Calculated properties

## clean a-InGaZnO$_4$ slab, surface In atom (bonded to 4 O, and to Cl of the adsorbate; 1.2 Å below the adsorbate-free surface's top heavy atom) beside intact adsorbed TiCl4, coverage 0.86 per nm²
r2SCAN ΔSCF on r2SCAN+rVV10 geometries results
remark: its lab check passed, but had no case like this; one small patch, and a learned potential made the glass; its calibration, in a metal, may not carry over
BE(In 3d5/2) relative to E$_{vac}$ of the surface prior to adsorption (single-line experimental calibration): 450.73 eV

## clean (111) facet of bixbyite-structured In$_2$O$_3$, surface In atom (bonded to 5 O, and to Cl of the adsorbate; 1.0 Å below the adsorbate-free surface's top heavy atom; one of 2 alike) beside reacted SiMe3Cl (split into C3H9Si (on O) and Cl (on In)), coverage 0.56 per nm²
r2SCAN ΔSCF on r2SCAN+rVV10 geometries results
remark: its lab check passed, but had no case like this; its calibration, in a metal, may not carry over; other products may be lower
BE(In 3d5/2) relative to E$_{vac}$ of the surface prior to adsorption (single-line experimental calibration): 449.58 eV